DFT results

Task: estimate the optB86b-vdW result for MoNbSeTe3 (P3m1, trigonal) (remark: doubtful: a missing or small moment may come from starting with too little spin, or none).
Answer: largest spin moment on one atom 0.027 μB

Task: estimate the HSE03 result for Hf2AlSi2 (Immm) (remark: without LO-TO splitting).
Answer: top optical phonon 451 cm-1

Task: estimate the hybrid DFT (HSE06) result for Ga4C3 (R-3m, rhombohedral).
Answer: lattice constant a 3.373 Å, lattice constant c 26.28 Å, density 6.061 g/cm³, mean distance to the nearest neighbour 2.008 Å, shortest distance from Ga to its first shell of neighbours 1.975 Å and longest distance from Ga to its first shell of neighbours 2.199 Å

Q: What does Stillinger-Weber (force field) give for Zn3HgS2Te2 (P3m1, trigonal)?
A: The elastic constant C44 is 23.58 GPa, the Poisson's ratio (Hill average) is 0.348, the longitudinal speed of sound in a polycrystal is 4.563 km/s, the transverse speed of sound in a polycrystal is 2.204 km/s and the elastic Debye temperature is 251.7 K.

Task: estimate the hybrid DFT (HSE06) result for ordered Ti0.5Zr0.5B (Amm2, orthorhombic).
Answer: energy of formation -0.80 eV/atom

Task: estimate the DFT-PBEsol result for Zr4CN2O (P2/m, monoclinic).
Answer: lowest optical phonon at the zone centre (negative if imaginary) 166.6 cm⁻¹, electron-phonon coupling constant λ 0.516 and electrons' mean free path at 300 K 6.608 nm

Q: What does DFT (LDA) give for RuNiAg2 (Fm-3m)?
A: The density of states within about 0.2 eV of the Fermi level is 0.754 states/eV per atom, the mean Fermi velocity is 2.569 10⁵ m/s, the spin polarisation near the Fermi level is -43.95 % and the largest spin moment on one atom is 1.419 μB.

Task: estimate the DFT-PBEsol result for Al2Ga2Ca2Se3S5 (P1, triclinic) (remark: doubtful: this method may have relaxed the cell to another structure than the given one).
Answer: energy of mixing from CaGaAlS4 and CaGaAlSe4 in the Cmcm structure -1.500 meV/atom